Calculated properties

Q: What does DFT-r2SCAN give for a (100) slab of orthorhombic In3PAs2 (space group Imm2, No. 44) (slab thickness = 4.3 Å)?
A: The electron affinity is 3.48 eV.

Task: estimate the DFT-HSE06 result for a substitutional vanadium impurity at the chromium site in scheelite-type strontium chromate(VI) (12.5% V doping).
Answer: computed largest eigenvalue gap in the neighborhood of the Fermi level 2.873 eV, computed HOMO-LUMO gap 0.879 eV, net spin magnetic moment per cell 1 Bohr magnetons and maximum local spin moment 0.252 Bohr magnetons
In experiments on undoped SrCrO4 (P21/c), the band gap is 2.44 eV.

Task: estimate the DFT-PBEsol result for a substitutional vanadium impurity at the tantalum site in hexagonal tantalum heminitride (space group P-31m, No. 162) (on 1 of 18 sublattice sites).
Answer: energy of substitution 0.17 eV

Q: What does DFT-r2SCAN give for a (100) slab of monoclinic FeCo4Ge (space group C2/m, No. 12) (slab thickness = 14.9 Å)?
A: The DOS within ~0.2 eV of EF is 0.840 states/eV per atom, the spin polarisation near the Fermi level is -62.45 % and the maximum local spin moment is 2.728 Bohr magnetons.

Q: What does DFT-r2SCAN give for a neutral fluorine interstitial (F_i) in rhombohedral TlFeF6 (space group R-3, No. 148) (32-atom supercell)?
A: The computed largest eigenvalue gap in the neighborhood of the Fermi level is 0.752 eV and the computed HOMO-LUMO gap is 0.523 eV.

Task: estimate the DFT-HSE06 result for the (001) surface of Mn2CuAs2O8 (space group P-1) (18.5 Å film).
Answer: computed energy band gap 2.44 eV

Task: estimate the PET-OMat-S (machine-learned potential) result for PbGe3STe2Se (space group Cm).
Answer: Voigt–Reuss–Hill shear modulus 14.15 GPa, Young's modulus (Voigt–Reuss–Hill average) 36.69 GPa, Γ-point frequency of the computational cell's topmost phonon branch 212.9 cm⁻¹, Poisson's ratio (Voigt–Reuss–Hill average) 0.297, longitudinal sound velocity vl (polycrystalline) 2.859 km s⁻¹ and transverse acoustic velocity vT in polycrystalline form 1.537 km s⁻¹

Task: estimate the SevenNet-0 (machine-learned potential) result for trigonal potassium hexafluororhodate(IV) (space group P-3m1, No. 164).
Answer: cell volume per atom 15.6 Å³ per atom